Computed values

We ran LAK on CdNbBr4 [C2/m, #12] and found that its density of states within about 0.2 eV of the Fermi level is 0.616 states/eV per atom. When AlAg2Pd2 [I4/mmm, #139] is calculated with hybrid DFT (HSE06), the density of states within about 0.2 eV of the Fermi level is 0.214 states/eV per atom, the shear modulus (Hill average) is 44.63 GPa, the Young's modulus (Hill average) is 119.1 GPa, the elastic constant C11 is 189.3 GPa, the elastic constant C12 is 71.48 GPa and the elastic constant C13 is 102.8 GPa. When MoTa2N3 [R32, #155] (+1% uniaxial strain along [0001]) is calculated with rev-vdW-DF2, the density of states within about 0.2 eV of the Fermi level is 0.401 states/eV per atom, the energy relative to the unstrained cell is 2.152 meV/atom and the uniaxial stress, positive in tension is 6.694 GPa. When RhRuHf2 [Fm-3m, #225] is calculated with SG4, the density of states within about 0.2 eV of the Fermi level is 0.746 states/eV per atom and the mean Fermi velocity is 4.143 10⁵ m/s.